According to r2SCAN meta-GGA, LaNi2P2 in I4/mmm, #139 has a ħω_p of 4.48 eV, a square root of the mean-square Fermi velocity of 4.49 ×10⁵ m/s, a bulk resistivity × electron mean free path of 11.7 ×10⁻¹⁶ Ω m², an ωp,min of 4.32 eV, a largest principal plasma frequency of 4.80 eV and a ρ0λ along the best axis of 10.6 ×10⁻¹⁶ Ω m². At the r2SCAN meta-GGA level, V6Rh12Zn in R-3, #148 shows a ħω_p of 2.10 eV, a square root of the mean-square Fermi velocity of 1.72 ×10⁵ m/s, a bulk resistivity × electron mean free path of 21.2 ×10⁻¹⁶ Ω m², an ωp,min of 2.00 eV, a largest principal plasma frequency of 2.28 eV and a ρ0λ along the best axis of 18.2 ×10⁻¹⁶ Ω m². According to r2SCAN meta-GGA, Fe7Ga in I4/mmm, #139 has a ħω_p of 4.66 eV, a square root of the mean-square Fermi velocity of 4.28 ×10⁵ m/s, a bulk resistivity × electron mean free path of 12.8 ×10⁻¹⁶ Ω m², an ωp,min of 4.39 eV, a largest principal plasma frequency of 4.78 eV and a ρ0λ along the best axis of 11.6 ×10⁻¹⁶ Ω m². At the r2SCAN meta-GGA level, Sc5TeSe5 in C2/m shows a ħω_p of 3.41 eV, a square root of the mean-square Fermi velocity of 4.68 ×10⁵ m/s, a bulk resistivity × electron mean free path of 20.8 ×10⁻¹⁶ Ω m², an ωp,min of 2.84 eV, a largest principal plasma frequency of 3.94 eV and a ρ0λ along the best axis of 17.1 ×10⁻¹⁶ Ω m².